## CoNiS2 in #115, [100] axis strained uniaxially by +1.5%
optB88-vdW results
magnetization M: 0.0 μB/atom

## FH2Tl3 in #71, at 1.5 GPa
TASK results
density of states within about 0.2 eV of the Fermi energy: 0.041 states/eV per atom

## AgCu2Ir in #123, at 10 GPa
DFT-LDA results
density of states within about 0.2 eV of the Fermi energy: 0.839 states/eV per atom
average electron speed at the Fermi level: 3.692 10⁵ m/s

## AlB2-type titanium diboride in #191
DFT (r2SCAN) results
remark: doubtful
bare c-axis plasma frequency ωp,c: 3.519 eV